* orthorhombic BeNaP (#62): r2SCAN+rVV10 mean atomic volume 14.6 Å³ per atom
* hexagonal Y3Si5: PBE E_form -0.69 eV atom⁻¹
* tetragonal CrAlZnO4 (#115): r2SCAN+U mean atomic volume 9.9 Å³ per atom
* Li3TaS4 (I-42m): G0W0 with the Bethe-Salpeter equation (from r2SCAN) (remark: estimated for the indirect exciton, with the direct one at 3.60 eV) calculated optical gap E_opt from G_0W_0 plus the Bethe-Salpeter equation 3.41 eV
* tetragonal ReTiSr2O6 (#125): r2SCAN E_form -2.89 eV atom⁻¹
* monoclinic FeGeO3 (#9): r2SCAN+U net spin moment 0.00 Bohr magnetons per atom
* orthorhombic InCuSrS3 (#63): r2SCAN+rVV10 calculated energy band gap 0.88 eV
* HfPt2B (P6222): r2SCAN mean atomic volume 15.1 Å³ per atom
* tetragonal Mn4OSe3 (#115): r2SCAN+rVV10 D_calc 4.81 g/cm^3, cohesive energy per atom 4.23 eV atom⁻¹
* orthorhombic MnTcP2 (#31): r2SCAN net spin moment 0.58 Bohr magnetons per atom
* hexagonal V3U2P (#194): r2SCAN maximum local moment m_max 1.21 μB, μ0M 0.00 T, absolute spin polarisation at the Fermi level 0.0 %, E(lowest non-FM order) − E(FM) -14 meV per magnetic atom
* monoclinic WTaSe4 (#6): r2SCAN+rVV10 mean atomic volume 21.3 Å³ per atom